Crystal	Functional	Remark	Migration barrier of the Ru interstitial or interstitialcy (along [1-30]) [eV]
Ru diffusion along the Σ5 (310)[001] symmetric tilt grain boundary in fcc Cu	RPBE	the same calculation in r2SCAN missed its lab check; may depend on the cell's width	1.15